Calculated properties

compound & space group & case & functional & result \\
\hline
InNiCoMg & F$\bar{4}$3m & - & DFT-HSE06 & mean density of states in a window of roughly ±0.4 eV centred on E$_F$ 0.320 states/eV per atom; DOS spin polarization near E$_F$ -12.93 %; maximum site-projected spin moment 1.783 μB \\
Cu$_4$AuAg & C2/m & superlattice period 2 + 2 & BEEF-vdW & mean density of states in a window of roughly ±0.4 eV centred on E$_F$ 0.279 states/eV per atom \\
rutile NbO$_2$ & - & - & LDA (VWN) & mean density of states in a window of roughly ±0.4 eV centred on E$_F$ 0.469 states/eV per atom \\
BiAg & Pmma & - & mBEEF & mean density of states in a window of roughly ±0.4 eV centred on E$_F$ 0.407 states/eV per atom \\
NbTaTi$_2$ & P2$_1$/m & superlattice period 2 + 2 & DFT-HSE06 & mean density of states in a window of roughly ±0.4 eV centred on E$_F$ 1.010 states/eV per atom \\
ReTe$_2$ & P6$_3$/mmc & - & DFT-HSE06 & mean density of states in a window of roughly ±0.4 eV centred on E$_F$ 0.445 states/eV per atom \\
In$_2$Au$_2$Sb & P$\bar{3}$m1 & - & AM05 & mean density of states in a window of roughly ±0.4 eV centred on E$_F$ 0.400 states/eV per atom \\
RhMo & P4/mmm & - & M11-L & mean density of states in a window of roughly ±0.4 eV centred on E$_F$ 0.661 states/eV per atom \\
NbGeO$_4$ & Cmmm & superlattice period 1 + 1 & DFT-r2SCAN & mean density of states in a window of roughly ±0.4 eV centred on E$_F$ 0.199 states/eV per atom \\
PdAl2 & Fm-3m & - & DFT-HSE06 & mean density of states in a window of roughly ±0.4 eV centred on E$_F$ 0.327 states/eV per atom \\
Ru$_2$BC & P$\bar{6}$m2 & superlattice period 3 + 3 & DFT-PBEsol & mean density of states in a window of roughly ±0.4 eV centred on E$_F$ 0.368 states/eV per atom \\
Au2InSn & P-6m2 & 3 + 3 superlattice & DFT-HSE06 & mean density of states in a window of roughly ±0.4 eV centred on E$_F$ 0.310 states/eV per atom \\
MoReB$_2$ & I$\bar{4}$m2 & superlattice period 1 + 1 & rSCAN & mean density of states in a window of roughly ±0.4 eV centred on E$_F$ 0.427 states/eV per atom \\
FePtNiCu & I-4m2 & - & WC & mean density of states in a window of roughly ±0.4 eV centred on E$_F$ 0.600 states/eV per atom; DOS spin polarization near E$_F$ -38.14 %; maximum site-projected spin moment 3.042 μB \\
Nb$_2$LaSi$_2$C & P4/mmm & - & DFT-PBEsol & mean density of states in a window of roughly ±0.4 eV centred on E$_F$ 0.553 states/eV per atom \\
MgNbFe2 & Fm-3m & - & DFT (LDA) & mean density of states in a window of roughly ±0.4 eV centred on E$_F$ 1.063 states/eV per atom; DOS spin polarization near E$_F$ -24.45 %; maximum site-projected spin moment 0.311 μB \\